Computed values

CuZn<sub>3</sub>Ga(010) surface (Cmcm, #63), 5.7 Å thick by HSE06 -> E<sub>vac</sub> − E<sub>F</sub> 3.9 eV
ZrTaMo<sub>14</sub> (Cmmm, #65), neutral vacant Mo site (Va<sub>Mo</sub>) (site 4 of 6), 32-atom supercell by r2SCAN -> average outward displacement of the defect's nearest neighbors -0.015 Å, max. displacement of host atoms 0.052 Å
SiC<sub>2</sub>N<sub>4</sub> (Pn-3m, #224), Cu-for-Si substitution (Cu<sub>Si</sub>), 1/4 substitution by PBEsol -> net spin magnetization integrated over the cell 2.958 Bohr magnetons, maximum local spin moment 0.669 Bohr magnetons
Hf2ZrS4Se2 (P-3m1), neutral Zr interstitial, 36-atom cell by OFR2 (remark: doubtful) -> net spin magnetization integrated over the cell 0.440 Bohr magnetons, maximum local spin moment 0.041 Bohr magnetons
Fe6Ge2P (P-62m), (10-10) surface, 10.9 Å film by PBEsol -> DOS within ~0.2 eV of E<sub>F</sub> 0.782 states/eV per atom, spin polarisation in the vicinity of the Fermi level -55.56 %, maximum local spin moment 2.478 Bohr magnetons
Ga<sub>3</sub>NPAs (Cm, #8), S-for-As substitution (S<sub>As</sub>) (site 1 of 2), 1/6 substitution by r2SCAN+D3(BJ) -> DOS within ~0.4 eV of E<sub>F</sub> 0.086 states/eV per atom
MnSe (manganese(II) selenide) (I-4m2, #119), Cu-for-Mn substitution (Cu<sub>Mn</sub>), 1/16 substitution by PET-OMat-S (machine-learned potential) (remark: doubtful) -> ΔE<sub>sub</sub> 0.1 eV
YZnRhGe<sub>2</sub> (I-4m2, #119) by HSE06 -> calculated bandgap 0.0 eV
Rb<sub>2</sub>CuF<sub>5</sub> (P4/mmm, #123), neutral vacant Cu site (Va<sub>Cu</sub>), 32-atom supercell by HSE06 -> calculated E<sub>LUMO</sub> − E<sub>HOMO</sub> 1.276 eV, net spin magnetization integrated over the cell 1 Bohr magnetons, maximum local spin moment 1.280 Bohr magnetons
LiCuRuBr<sub>6</sub> (R3, #146) by HLE16 -> magnetic moment per atom 0.2 μ_B/atom
SrPo (Fm-3m), As substituting for Po, 1 in 16 by r2SCAN -> cell parameter a 6.823 Å, ⟨d⟩ from the doped site to its 6 NNs 3.232 Å, change in average atomic volume -1.470 %
Zn<sub>2</sub>Al<sub>7</sub> (P-31m, #162) by PBEsol (remark: without LO-TO splitting) -> highest-frequency Γ mode without LO–TO splitting 298 cm⁻¹
Pt<sub>5</sub>Ag<sub>7</sub> (Pm, #6), neutral vacant Pt site (Va<sub>Pt</sub>) (site 1 of 5), 36-atom supercell by PBEsol -> DOS within ~0.4 eV of E<sub>F</sub> 0.501 states/eV per atom
YCuSi(11-20) surface (P6<sub>3</sub>/mmc, #194), 6.1 Å thick by r2SCAN+D3(BJ)-ATM -> DOS within ~0.2 eV of E<sub>F</sub> 0.778 states/eV per atom
GeSe2 (Fdd2) by r2SCAN -> cell parameter a 8.411 Å, lattice parameter b 8.420 Å, c-axis length 9.540 Å, mass density 4.534 g/cm3, average nearest-neighbor distance 2.372 Å, mean Ge–neighbor distance (4 nearest neighbors) 2.372 Å [measured: GeSe2 (amorphous): density 4.16 g/cm³ (293 K)]
Co<sub>3</sub>PdNi<sub>2</sub> (P-6m2, #187) by PBEsol+DMFT -> largest screened d-shell local moment in the paramagnetic phase 1.270 Bohr magnetons, largest instantaneous d-shell magnetic moment 1.770 Bohr magnetons, quasiparticle mass renormalization 2.867
Sc<sub>2</sub>Au<sub>3</sub>Ag(110) surface (P4mm, #99), 9.9 Å thick by r2SCAN -> average nearest-neighbor distance 2.832 Å, film thickness (nucleus to nucleus) 7.593 Å, shortest nearest-neighbor distance 2.793 Å
TiSbP<sub>3</sub> (Pm, #6) by r2SCAN -> B<sub>0</sub> 90 GPa
Cd2SSe (I212121), neutral Se vacancy (site 1 of 2), 32-atom cell by r2SCAN -> average outward displacement of the defect's nearest neighbors -0.128 Å, max. displacement of host atoms 0.786 Å
ZnMn3O7 (R-3), Li substituting for Zn, 1 in 4 by GAM (remark: not the ground state; doubtful: it includes the strain energy of another functional's geometry) -> ΔE<sub>sub</sub> 0.3 eV
ordered Sc<sub>0.5</sub>Al<sub>0.5</sub>N (P4/nmm, #129) by optB88-vdW -> calculated lowest direct bandgap 0.299 eV
LiFeO<sub>3</sub> (R-3, #148) by HSE12s -> calculated maximum gap around the Fermi energy 2.330 eV, calculated E<sub>LUMO</sub> − E<sub>HOMO</sub> 2.330 eV, maximum local spin moment 3.171 Bohr magnetons
MgCrF<sub>6</sub> (R-3, #148), In-for-Cr substitution (In<sub>Cr</sub>), 1/4 substitution by r2SCAN+rVV10 -> net spin magnetization integrated over the cell 5 Bohr magnetons, maximum local spin moment 1.497 Bohr magnetons
PtPd<sub>2</sub>Ag<sub>6</sub> (C2/m, #12) by PET-OMat-S (machine-learned potential) (remark: without LO-TO splitting) -> highest-frequency Γ mode without LO–TO splitting 171 cm⁻¹